DFT results

bare Rh(111), ordered monolayer of the phosphonic acid C12H27O3P (R-PO(OH)2 → RPO3* + H2, R = dodecyl), 4.02 molecules per nm², 1 per cell | optB88-vdW on rev-vdW-DF2 geometries (remark: not checked against measurements) | reaction energy per molecule relative to the uncoated surface and gas-phase molecules (negative = favorable): -2.27 eV
bare RuAl(110) surface, ordered monolayer of the phosphonic acid C12H24F3O3P (R-PO(OH)2 → RPO3H* + ½ H2, R = 12,12,12-trifluorododecyl), areal density 3.99 nm⁻², 1-molecule supercell | r²SCAN+rVV10 on rev-vdW-DF2 geometries (remark: not checked against measurements; r2SCAN+rVV10's magnetism here may be an artefact) | reaction energy per molecule relative to the uncoated surface and gas-phase molecules (negative = favorable): -2.97 eV | φ (uncoated substrate): 4.81 eV
bare Ga<sub>2</sub>O<sub>3</sub>(010) in its β phase, ordered monolayer of the amine C6H7N (R-NH2 → RNH2*, R = phenyl), areal density 2.91 nm⁻², 2-molecule supercell | rev-vdW-DF2 (remark: not checked against measurements; the uncoated surface has a lower, rebuilt form) | reaction energy per molecule relative to the uncoated surface and gas-phase molecules (negative = favorable): -1.77 eV | grafting energy per unit area from the vapour onto the ungrafted surface (negative = favourable): -5.2 eV/nm²
bare Ni(111) surface, ordered monolayer of the thiol C18H38S (R-SH → RS* + ½ H2, R = octadecyl), areal density 4.81 nm⁻², 1-molecule supercell | optB88-vdW on rev-vdW-DF2 geometries (remark: not checked against measurements) | reaction energy per molecule relative to the uncoated surface and gas-phase molecules (negative = favorable): -3.67 eV
bare Ir(111) surface, ordered monolayer of the alkyne C12H5F17 (R-C≡CH → RCC* + ½ H2, R = 1H,1H,2H,2H-perfluorodecyl), areal density 3.14 nm⁻², 2-molecule supercell | BEEF-vdW on rev-vdW-DF2 geometries (remark: not checked against measurements; a thicker slab probably binds a little more strongly) | reaction energy per molecule relative to the uncoated surface and gas-phase molecules (negative = favorable): -2.14 eV
bare Ag(111) surface, ordered monolayer of the carboxylic acid C7H6O2 (R-COOH → RCOO* + ½ H2, R = phenyl), areal density 3.47 nm⁻², 1-molecule supercell | r²SCAN+rVV10 on rev-vdW-DF2 geometries (remark: not checked against measurements) | reaction energy per molecule relative to the uncoated surface and gas-phase molecules (negative = favorable): -0.72 eV | φ (uncoated substrate): 4.51 eV
bare (0001) surface of θ-TaN ending in an Ta layer, ordered monolayer of the phosphonic acid C18H39O3P (R-PO(OH)2 → RPO3H* + ½ H2, R = octadecyl), areal density 4.48 nm⁻², 1-molecule supercell | BEEF-vdW on rev-vdW-DF2 geometries (remark: not checked against measurements; the uncoated surface has a lower, rebuilt form) | reaction energy per molecule relative to the uncoated surface and gas-phase molecules (negative = favorable): -3.66 eV
pristine (10-10) surface of wurtzite ZnO, ordered monolayer of the phosphonic acid C12H11O3P (R-PO(OH)2 → RPO3H* + H*, R = biphenyl-4-yl, H* on a surface anion), areal density 3.98 nm⁻², 2-molecule supercell | BEEF-vdW on rev-vdW-DF2 geometries (remark: not checked against measurements; protons moved, so the layer isn't quite the equation's product) | reaction energy per molecule relative to the uncoated surface and gas-phase molecules (negative = favorable): -3.09 eV
alpha-phase Al<sub>2</sub>O<sub>3</sub> with a clean exposed (1-102) plane, ordered monolayer of the carboxylic acid C13H26O2 (R-COOH → RCOO* + H*, R = dodecyl, H* on a surface anion), areal density 4.11 nm⁻², 1-molecule supercell | r²SCAN+rVV10 on rev-vdW-DF2 geometries (remark: not checked against measurements) | reaction energy per molecule relative to the uncoated surface and gas-phase molecules (negative = favorable): -4.19 eV
bare SnO<sub>2</sub>(110) in the rutile structure, ordered monolayer of the thiol C6H5F9S (R-SH → RS* + H*, R = 1H,1H,2H,2H-perfluorohexyl, H* on a surface anion), areal density 1.86 nm⁻², 2-molecule supercell | rev-vdW-DF2 (remark: not checked against measurements; sensitive to the slab's thickness) | reaction energy per molecule relative to the uncoated surface and gas-phase molecules (negative = favorable): -2.35 eV | grafting energy per unit area from the vapour onto the ungrafted surface (negative = favourable): -4.4 eV/nm²
bare ZrN(100) surface, ordered monolayer of the phosphonic acid C8H19O3P (R-PO(OH)2 → RPO3H* + ½ H2, R = octyl), areal density 4.77 nm⁻², 1-molecule supercell | r²SCAN+rVV10 on rev-vdW-DF2 geometries (remark: not checked against measurements) | reaction energy per molecule relative to the uncoated surface and gas-phase molecules (negative = favorable): -4.78 eV | φ (uncoated substrate): 2.28 eV
bare AlN(10-10) surface, ordered monolayer of the carboxylic acid C12H25NO2 (R-COOH → RCOO* + H*, R = 11-aminoundecyl, H* on a surface anion), areal density 4.32 nm⁻², 2-molecule supercell | BEEF-vdW on rev-vdW-DF2 geometries (remark: not checked against measurements) | reaction energy per molecule relative to the uncoated surface and gas-phase molecules (negative = favorable): -4.52 eV